Calculated properties

According to r2SCAN+rVV10, the band of the Si-O stretch of OH bonded to Si (mixed with the bend of OH bonded to Si; motion of the slab's own bonds; the lower in wavenumber of 2 such; 2 modes per cell) at the reacting site before the step O-SiMe3* + SiH2Cl2 → O-SiH2Cl* + SiMe3Cl (earlier: SiMe3(NMe2) binds at O-H and loses NMe2 as HNMe2) on low-cristobalite SiO2(101) (single-silanol coverage: 4.9 nm⁻²) (1.6 nm² supercell) has an average interatomic distance in the bonds that stretch of 1.631 angstrom, a longitudinal Cartesian force constant between the bonded atoms of 26.1 eV/Å² and a contribution of the assigned motion to the band of 55 %.